DFT results

| Formula | Symmetry | Case | Method | Remark | Result |
|---|---|---|---|---|---|
| Nb | Im-3m | B trapped at a vacancy, exposed to B2H6 and H2 at 1 bar each, equilibrium vacancy population, compound formation suppressed | r²SCAN+rVV10 on rescaled r²SCAN geometries | not checked against measurements | log10 of the boron solubility (atoms per host atom) at 100 °C -8.7 |
| ScAl | Pm-3m | interstitial B, under 1 bar each of B2H6 and H2, if no compound forms | r²SCAN | not checked against measurements; beyond the dilute limit, so only a formal value | log10 of the boron solubility (atoms per host atom) at 400 °C -1.4; log10 of the boron solubility (atoms per host atom) at 800 °C 1.2 |
| Ni2Si | Pnma | interstitial B atom, P_B2H6 = P_H2 = 1 bar, solid solution only, compounds not considered | r²SCAN+rVV10 on rescaled r²SCAN geometries | not checked against measurements | log10 of the boron solubility (atoms per host atom) at 100 °C -22.3; log10 of the boron solubility (atoms per host atom) at 400 °C -10.1; log10 of the boron solubility (atoms per host atom) at 800 °C -4.3 |
| Ta | P42/mnm | B trapped at a vacancy, the lowest of the inequivalent Ta sites, vacancies in equilibrium, under 1 bar each of B2H6 and H2, if no compound forms | PBEsol on rescaled r²SCAN geometries | not checked against measurements; beyond the dilute limit, so only a formal value | log10 of the boron solubility (atoms per host atom) at 400 °C 0.6; log10 of the boron solubility (atoms per host atom) at 800 °C 2.7 |
| VSi2 | P6_222 | interstitial B atom, P_B2H6 = P_H2 = 1 bar, solid solution only, compounds not considered | r²SCAN+rVV10 on rescaled r²SCAN geometries | not checked against measurements | log10 of the boron solubility (atoms per host atom) at 100 °C -11.3; log10 of the boron solubility (atoms per host atom) at 400 °C -4.3 |
| V2N | P-31m | interstitial B atom, P_B2H6 = P_H2 = 1 bar, solid solution only, compounds not considered | r²SCAN | not checked against measurements; the lowest interstitial has a host atom off its site, which may take a high barrier to reach; in the undisturbed crystal it would dissolve less, bind to vacancies more strongly and perhaps move faster; beyond the dilute limit, so only a formal value | log10 of the boron solubility (atoms per host atom) at 400 °C 0.4; log10 of the boron solubility (atoms per host atom) at 800 °C 2.1 |